Calculated properties

We ran SOGGA on an isolated sheet of ScBiTe₃ in R3m (layer number N = 1) (remark: doubtful) and found that its ionization potential is 5.8 eV.